{"formula": "amorphous In-Zn-O with In:Zn = 1:1", "case": "O atom (neighbours Zn at 1.97 Å (which has 4 O), In at 2.09 Å (4 O), In at 2.16 Å (6 O), Zn at 2.23 Å (4 O); 2.84 Å from the defect) at an O vacancy (charge 0; the missing O was bonded to 3 In; nearest metals In at 2.0 Å, In at 2.3 Å, In at 2.6 Å, Zn at 3.2 Å and Zn at 3.3 Å)", "xc": "r2SCAN with a full core hole", "remark": "such values missed their lab check; a learned potential made the glass; it may ionize in a larger cell", "O K-edge absorption onset shift relative to the same atom without the defect [eV]": -0.40, "O K-edge XAS centroid shift vs. the same atom in the defect-free structure [eV]": 0.02}
{"formula": "amorphous In-Zn-O with In:Zn = 1:2", "case": "O atom (neighbours Zn at 1.91 Å (which has 3 O), Zn at 1.95 Å (4 O), Zn at 2.00 Å (4 O), Zn at 2.07 Å (5 O); 2.73 Å from the defect) at an O vacancy (charge 0; the missing O was bonded to 1 In and 3 Zn; nearest metals In at 1.9 Å, Zn at 2.0 Å, Zn at 2.5 Å, Zn at 2.6 Å and Zn at 3.3 Å)", "xc": "r2SCAN with a full core hole", "remark": "such values missed their lab check; a learned potential made the glass; the structure isn't a minimum in HSE06; includes a lasting rearrangement of the glass", "O K-edge absorption onset shift relative to the same atom without the defect [eV]": -0.06, "O K-edge XAS centroid shift vs. the same atom in the defect-free structure [eV]": 0.01}
{"formula": "binding of C2O4²⁻ to [Sc(C2O4)(H2O)5]⁺ in water to give [Sc(C2O4)2(H2O)3]⁻ and 2 H2O", "case": "ligand, in any protonation state: oxalate", "xc": "r2SCAN-D4/SMD//B3LYP-D4 with no outer waters", "remark": "the same calculation in ωB97M-V/SMD missed its lab check; the method's mean absolute error on like measurements is 10.1 log units", "binding constant expressed as log10 K at 25 °C": 16.7}
{"formula": "TaB2 (tantalum diboride)", "sg": "P6/mmm", "case": "vacancy-mediated migration of Be, on the Ta sublattice, in a pair with one Ta vacancy", "xc": "DFT (r2SCAN)", "remark": "not checked against measurements; the ideal crystal is unstable in this method", "binding energy of the solute–vacancy pair (positive values mean binding) [eV]": 0.52}